r²SCAN predicts that LaAlO3 (space group P3m1) has a ΔEf of -3.04 eV/atom. In experiments on LaAlO3 (perovskite, R-3c), the formation enthalpy is -1801.6 kJ/mol (298 K).